CuSiP$_{2}$ (space group No. 122) (on the lattice of CuGeP2) was studied in PBEsol+SOC, where its average DOS within approximately ±0.2 eV of the Fermi level equals 0.565 states/eV per atom.
Within GAM, ZrTaSi (space group No. 129) is found to have a volume per atom of 17 Å^3/atom.
Within HSE, SrInGeH (space group No. 156) (on the lattice of SrInSnH) is found to have a calculated E$_{g}$^dir of 0.457 eV.
Li$_{2}$SiF$_{6}$ (space group No. 162) was studied in vdW-DF2, where its second-order elastic constant C$_{33}$ equals 168.1 GPa, its second-order elastic constant C$_{44}$ equals 39.36 GPa, its Poisson's ratio from the Hill-averaged bulk and shear moduli equals 0.238, its polycrystalline longitudinal sound velocity equals 6.517 km/s, its polycrystalline shear wave velocity equals 3.820 km/s and its Debye temperature Θ$_{D}$ from the average sound velocity equals 595.3 K.
HfNbMo2C4 (space group Cmmm) was studied in TM, where its ΔH$_{f}$ equals -0.4 eV/atom.
Within GGA-PBEsol, W2MoSi (space group Ama2) (remark: doubtful) is found to have an average DOS within approximately ±0.2 eV of the Fermi level of 0.445 states/eV per atom.
YVSe4 (space group I41/a) was studied in PET-OMAD-S (machine-learned potential), where its lowest zone-center optical phonon frequency (negative if imaginary) equals 30.89 cm^-1.
Within MACE-MPA-0 (machine-learned potential), Cd$_{6}$Zn$_{2}$SSe$_{7}$ (space group No. 156) (+3% biaxial strain in the (0001) plane) is found to have a volume per atom of 29 Å^3/atom.
Fe$_{2}$Ni$_{2}$Tl (space group No. 166) was studied in HSE12s, where its calculated VBM–CBM gap equals 0.0 eV.
Within GGA-PBEsol, ScCuOTe (space group P4/nmm) is found to have a B$_{0}$ of 91 GPa.
Within HSE, Sc$_{2}$N (space group No. 166) is found to have a ΔH$_{f}$ of -1.4 eV/atom.
Sr$_{2}$ZnAl$_{3}$ (space group No. 8) was studied in PET-OMat-S (machine-learned potential) (remark: without LO-TO splitting), where its maximum zone-center phonon frequency (no LO-TO splitting) equals 284 cm^-1.